Calculated properties

Within GGA-PBEsol, a (11-20) film of Co3Cu (about 7 Å thick ({110} on the underlying cubic axes), with Ag for the outermost Cu) is found to have a calculated energy band gap of 0.00 eV.